{"formula": "SrNi4Ga2", "sg": "I4/mcm", "xc": "PBEsol", "remark": "without LO-TO splitting", "maximum zone-center phonon frequency (no LO-TO splitting) [cm^-1]": 280}
{"formula": "Ti4Co3", "sg": "P63/m", "case": "(0001) surface, 10.5 Å film", "xc": "PBEsol", "density of electronic states g(E) within roughly 0.2 eV on either side of the Fermi level [states/eV per atom]": 0.988}
{"formula": "MnFe6Ge", "sg": "P-6m2", "xc": "MS-B86bl", "remark": "doubtful", "density of electronic states g(E) within roughly 0.4 eV on either side of the Fermi level [states/eV per atom]": 0.828, "spin polarisation in the vicinity of the Fermi level [%]": 4.92, "highest spin magnetic moment among all atomic sites [Bohr magnetons]": 3.304}
{"formula": "Ta2Mo2CN (10-10)", "sg": "P-3m1", "case": "13.4 Å thick", "xc": "PBEsol", "density of electronic states g(E) within roughly 0.2 eV on either side of the Fermi level [states/eV per atom]": 0.688}
{"formula": "UWB4", "sg": "Cmmm", "case": "U-site Sr, 1 out of 4", "xc": "r2SCAN-L", "remark": "doubtful", "total magnetic moment per cell [Bohr magnetons]": 4.995}
{"formula": "In2SnSe", "sg": "I-42d", "xc": "PBEsol", "average volume per atom [Å³/atom]": 32.3}
{"formula": "Cu2NiAsS4", "sg": "I-42m", "case": "Co substituting for Ni, 1 in 4", "xc": "PBEsol", "density of electronic states g(E) within roughly 0.4 eV on either side of the Fermi level [states/eV per atom]": 0.562, "spin polarisation in the vicinity of the Fermi level [%]": -2.79, "total magnetic moment per cell [Bohr magnetons]": 1.097, "highest spin magnetic moment among all atomic sites [Bohr magnetons]": 0.967}
{"formula": "Cs2PoAt6", "sg": "Fm-3m", "case": "Po-site Al, 1 out of 4", "xc": "r2SCAN", "substitution energy [eV]": -0.48}
{"formula": "LaCu2SnSb", "sg": "P4/nmm", "case": "(110) surface, 8.8 Å film", "xc": "BEEF-vdW", "remark": "doubtful: it includes the strain energy of another functional's geometry", "surface formation energy [J m-2]": 0.79}
{"formula": "BaPd2Sb2", "case": "(100) slab, t ≈ 7 Å, outermost Pd atoms replaced with Pt", "xc": "PBEsol", "work function φ [eV]": 3.79}
{"formula": "NbIrCo2", "sg": "P4/mmm", "case": "Co-site Mn, 1 out of 16", "xc": "MACE-MPA-0 (machine-learned potential)", "substitution energy [eV]": 0.28}
{"formula": "Cu2SnBr6", "case": "neutral Cu on the Sn site in a sheet, cell size N_atoms = 36", "xc": "HSE06", "total magnetic moment per cell [Bohr magnetons]": 1, "highest spin magnetic moment among all atomic sites [Bohr magnetons]": 0.529}
{"formula": "Ti5In3", "sg": "P6_3/mcm", "case": "In-site Cd, 1 out of 12", "xc": "r2SCAN", "unit cell dimension a [Å]": 8.056, "c-axis lattice parameter [Å]": 5.433, "mean dopant-site bond length (CN = 11) [Å]": 2.930, "change in cell volume per atom [%]": -0.189}
{"formula": "BaHgSnS4", "sg": "Ama2", "case": "Sn-site Bi, 1 out of 4", "xc": "PBE0", "computed E_LUMO − E_HOMO [eV]": 1.550, "total magnetic moment per cell [Bohr magnetons]": 1, "highest spin magnetic moment among all atomic sites [Bohr magnetons]": 0.217}
{"formula": "Ca2PbBr6", "case": "neutral vacancy on the Ca sublattice in a sheet, cell size N_atoms = 27", "xc": "HSE06", "CBM depth below vacuum [eV]": 6.47}
{"formula": "Rh3Co13", "sg": "P-6m2", "case": "Cu substituting for Rh (site 1 of 2), 1 in 9", "xc": "r2SCAN", "unit cell dimension a [Å]": 5.070, "c-axis lattice parameter [Å]": 8.215, "mean dopant-site bond length (CN = 12) [Å]": 2.523, "change in cell volume per atom [%]": -0.577}
{"formula": "CoNb3S6", "sg": "P6322", "case": "Sn substituting for Nb (site 1 of 2), 1 in 12", "xc": "r2SCAN", "remark": "doubtful: a missing or small moment may come from starting with too little spin, or none", "substitution energy [eV]": 5.17}
{"formula": "Ti2V2Mn", "sg": "Fmmm", "xc": "HISS", "density of electronic states g(E) within roughly 0.4 eV on either side of the Fermi level [states/eV per atom]": 0.557}
{"formula": "Mg2MnSe3 (100)", "sg": "Imm2", "case": "4.2 Å thick", "xc": "LDA", "remark": "not the ground state; doubtful: it includes the strain energy of another functional's geometry", "surface formation energy [J m-2]": 0.54}
{"formula": "Ba2Ag3Se2S2 (100)", "sg": "I4/mmm", "case": "7.1 Å thick", "xc": "r2SCAN", "work function φ [eV]": 4.75}
{"formula": "Ca3Cu2Zn2P4", "sg": "P-3m1", "case": "neutral Zn on the P site (4-fold site), 44-atom cell, chemical potentials of the pure elements", "xc": "r2SCAN", "remark": "doubtful", "formation enthalpy [eV]": 3.00}
{"formula": "EuIrSn2", "sg": "Cmcm", "xc": "PET-OMat-S (machine-learned potential)", "average volume per atom [Å³/atom]": 23.5}
{"formula": "V3PtN", "sg": "C2/m", "xc": "rev-vdW-DF2", "density of electronic states g(E) within roughly 0.2 eV on either side of the Fermi level [states/eV per atom]": 0.848}
{"formula": "Sc4TiAs5", "case": "(100) slab, slab thickness ca. 8 Å, Miller indices {310} referred to the underlying cubic lattice", "xc": "r2SCAN", "computed energy band gap [eV]": 0.00}
{"formula": "InAl8 (100)", "sg": "I4/mmm", "case": "17.6 Å thick", "xc": "PBEsol", "work function φ [eV]": 4.12}
{"formula": "ScNi2P2", "sg": "I4/mmm", "case": "neutral vacancy on the Ni sublattice, 25-atom cell, chemical potentials of the pure elements", "xc": "SevenNet-l3i5 (machine-learned potential)", "formation enthalpy [eV]": 0.77}
{"formula": "PdGeS2Se", "sg": "C2/m", "xc": "mBEEF", "remark": "doubtful: it includes the strain energy of another functional's geometry", "ΔE_f [eV per atom]": -0.41}
{"formula": "Ti2RhNiSb2 (11-20)", "sg": "R3m", "case": "4.2 Å thick", "xc": "PBEsol", "mean distance to the closest neighbouring atom [Å]": 2.394, "slab thickness between the outermost nuclei [Å]": 2.582, "closest atom–atom distance [Å]": 2.295}
{"formula": "Cu5Sn", "sg": "F-43m", "case": "neutral vacancy on the Cu sublattice (6-fold site), copper-rich, 24 atoms/cell", "xc": "LDA", "remark": "doubtful: it includes the strain energy of another functional's geometry", "formation enthalpy [eV]": 0.98}
{"formula": "β-calcium tetraborate", "case": "Ca-site Sb, 1 out of 4", "xc": "r2SCAN", "total magnetic moment per cell [Bohr magnetons]": 1, "highest spin magnetic moment among all atomic sites [Bohr magnetons]": 0.268}
{"formula": "KVCl6", "sg": "F-43m", "case": "neutral vacancy on the Cl sublattice, cell size N_atoms = 32", "xc": "r2SCAN", "mean outward displacement of first-shell atoms from the defect site [Å]": 0.321, "max. displacement of host atoms [Å]": 0.321}
{"formula": "Ca2Zn3Ga4Si", "sg": "P-4m2", "case": "neutral Ga on the Zn site (4-fold site), 30-atom cell, chemical potentials of the pure elements", "xc": "PET-MAD-S 1.6 (machine-learned potential)", "formation enthalpy [eV]": 0.04}